{"compound": "trigonal ordered Zn0.5Cd0.5Se0.75Te0.25", "space_group": "No. 156", "method": "TASK", "average electron effective mass [m0]": 0.16}